Simulation summary

## BaCu2Se2 (101)/Bi2Te2Se (0001)
r2SCAN+rVV10 results
ideal work of separation (W_sep): 0.362 J/m2
shortest interfacial contact distance: 2.72 Å

## Pnma GdAlO3(001) on Ia-3 Gd2O3(110)
r2SCAN+rVV10 results
ideal work of separation (W_sep): 2.09 J/m2
shortest interfacial contact distance: 2.18 Å
interfacial dipole shift: 2.22 eV

## BaMg2Bi2 (0001)/cubic HfO2 (111)
r2SCAN+rVV10 results
ideal work of separation (W_sep): 0.751 J/m2
shortest interfacial contact distance: 1.99 Å
interfacial dipole shift: 0.293 eV

## In (101)/TiRe (111)
r2SCAN+rVV10 results
ideal work of separation (W_sep): 3.22 J/m2
shortest interfacial contact distance: 2.82 Å
work function of the film minus that of the substrate: -0.414 eV

## AlGaN2 (100) [wurtzite (11-20)]/K2SO4 (001), lattice match 2
r2SCAN+rVV10 results
ideal work of separation (W_sep): 0.614 J/m2
shortest interfacial contact distance: 1.92 Å
interfacial dipole shift: 2.18 eV

## triclinic HfZrO4 (001) [baddeleyite (001)]/Ta3I7 (001)
r2SCAN+rVV10 results
ideal work of separation (W_sep): 0.243 J/m2
shortest interfacial contact distance: 2.92 Å
interfacial dipole shift: 0.758 eV

## Cr (110)/rock salt-type ZrC (001)
r2SCAN+rVV10 results
separation work: 2.96 J/m2
work of adhesion (limited to the metal's work of cohesion): 2.96 J/m2
Young–Dupré contact angle: 93.2 degrees
separation between the metal and substrate slabs: 1.65 Å

## Fd-3m TiW(100) [bcc (100)] on I4/mcm W5Si3(100)
r2SCAN+rVV10 results
ideal work of separation (W_sep): 3.65 J/m2
shortest interfacial contact distance: 2.41 Å
work function of the film minus that of the substrate: -0.343 eV

## R-3m RbPrSe2(0001) on P63mc PbI2(0001) [4H polytype]
r2SCAN+rVV10 results
ideal work of separation (W_sep): 0.171 J/m2
shortest interfacial contact distance: 3.79 Å
interfacial dipole shift: -1.14 eV

## trigonal Si3N4 (10-10)/MgO2H2 (0001)
r2SCAN+rVV10 results
ideal work of separation (W_sep): 1.50 J/m2
shortest interfacial contact distance: 1.62 Å
interfacial dipole shift: 3.93 eV

## PdCu3 (110)/LaSn3 (100)
r2SCAN+rVV10 results
ideal work of separation (W_sep): 2.73 J/m2
shortest interfacial contact distance: 2.54 Å
work function of the film minus that of the substrate: -0.123 eV

## bilayer PdPS
r2SCAN+rVV10 results
remark: this method failed a lab check: work of separation
work of adhesion (W_ad): 0.453 J/m2

## R-3m Ba3P2O8(0001) on P63/mmc MoSe2(0001)
r2SCAN+rVV10 results
ideal work of separation (W_sep): 0.319 J/m2
shortest interfacial contact distance: 3.60 Å
interfacial dipole shift: -0.471 eV

## P-3m1 ThCu2P2(0001) on F-43m GaAs(111)B
r2SCAN+rVV10 results
ideal work of separation (W_sep): 1.34 J/m2
shortest interfacial contact distance: 2.39 Å
interfacial dipole shift: -0.0640 eV

## Re (10-10)/Pr2O2Te (103)
r2SCAN+rVV10 results
remark: this method failed a lab check: work of separation
ideal work of separation (W_sep): 2.15 J/m2

## TlInSe2 (100)/InSe (0001) [P63/mmc]
r2SCAN+rVV10 results
ideal work of separation (W_sep): 0.221 J/m2
shortest interfacial contact distance: 3.52 Å
interfacial dipole shift: 0.0855 eV

## Fm-3m CeO2(111) on R-3m MgAl2Se4(0001)
r2SCAN+rVV10 results
ideal work of separation (W_sep): 0.440 J/m2
shortest interfacial contact distance: 3.35 Å
interfacial dipole shift: 0.494 eV

## FeAs2 (010)/Y3GaO6 (110)
r2SCAN+rVV10 results
ideal work of separation (W_sep): 1.01 J/m2
shortest interfacial contact distance: 2.03 Å
interfacial dipole shift: 1.79 eV

## Ga3PO7 (11-20)/SnO2 (100)
r2SCAN+rVV10 results
ideal work of separation (W_sep): 1.42 J/m2
shortest interfacial contact distance: 1.82 Å
interfacial dipole shift: -0.413 eV

## RuAl (100)/Ca4Al6O13 (100)
r2SCAN+rVV10 results
remark: this method failed a lab check: work of separation
ideal work of separation (W_sep): 1.33 J/m2

## I-42m Cu2HgGeS4(001) on Pa-3 PtP2(100)
r2SCAN+rVV10 results
ideal work of separation (W_sep): 1.30 J/m2
shortest interfacial contact distance: 2.23 Å
interfacial dipole shift: -0.280 eV

## CoPt (100)/cubic C (100)
r2SCAN+rVV10 results
remark: this method failed a lab check: work of separation
ideal work of separation (W_sep): 3.62 J/m2

## RhF3 (01-12)/rhombohedral LaAlO3 (0001)
r2SCAN+rVV10 results
ideal work of separation (W_sep): 2.03 J/m2
shortest interfacial contact distance: 1.91 Å
interfacial dipole shift: 2.09 eV

## Al (110)/Pt5Se4 (001)
r2SCAN+rVV10 results
ideal work of separation (W_sep): 1.68 J/m2
shortest interfacial contact distance: 2.37 Å
work function of the film minus that of the substrate: -1.16 eV

## Sr2Ta2O7 (010)/Si (100), lattice match 4
r2SCAN+rVV10 results
ideal work of separation (W_sep): 1.15 J/m2
shortest interfacial contact distance: 1.70 Å
interfacial dipole shift: -1.36 eV

## Ta2C (0001)/LaGaO3 (110)
r2SCAN+rVV10 results
remark: this method failed a lab check: work of separation
ideal work of separation (W_sep): 2.73 J/m2

## F-43m ZnS(110) on Fm-3m Cs2TeCl6(110)
r2SCAN+rVV10 results
ideal work of separation (W_sep): 0.319 J/m2
shortest interfacial contact distance: 2.53 Å
interfacial dipole shift: 1.12 eV

## Fddd RuGa2(001) on F-43m GaAs(111)B
r2SCAN+rVV10 results
ideal work of separation (W_sep): 1.47 J/m2
shortest interfacial contact distance: 2.27 Å
interfacial dipole shift: 0.0343 eV

## P63/mmc WS2(0001) on Fm-3m Be2C(111)
r2SCAN+rVV10 results
ideal work of separation (W_sep): 0.717 J/m2
shortest interfacial contact distance: 2.29 Å
interfacial dipole shift: 0.732 eV

## La2Pd2O5 (110)/hexagonal MoS2 (0001), lattice match 2
r2SCAN+rVV10 results
ideal work of separation (W_sep): 0.664 J/m2
shortest interfacial contact distance: 2.74 Å
interfacial dipole shift: -1.15 eV

## AgBr (100)/CaSe (100)
r2SCAN+rVV10 results
ideal work of separation (W_sep): 1.01 J/m2
shortest interfacial contact distance: 2.67 Å
interfacial dipole shift: 0.991 eV

## Ba2OTe (001)/Sr4As2O (001)
r2SCAN+rVV10 results
ideal work of separation (W_sep): 0.866 J/m2
shortest interfacial contact distance: 3.35 Å
interfacial dipole shift: -0.129 eV